Crystal	Space group	Case	Theory	Remark	⁷Li quadrupolar coupling constant C_Q [MHz]
β-Ga2O3	C2/m	Li substitutional on Ga paired with a Cl substitutional on O, charge 0, spin 1/2, on the Ga site with 4 O at a mean 1.84 Å and the O site with 3 Ga at a mean 1.91 Å, about C1 symmetry, nucleus: Li with 3 O at 1.78 to 1.88 Å and 1 Cl at 2.27 Å, part of the defect, 1.88 Å from the atom with the most spin	PBEsol on HSE06 geometries	the sign means little, as η is near 1	-0.32